Simulation summary

- tetragonal La2RhPt3Sn4 in P-4m2, pressure: 6 GPa: DFT-PBEsol volume 21.0 Å3/atom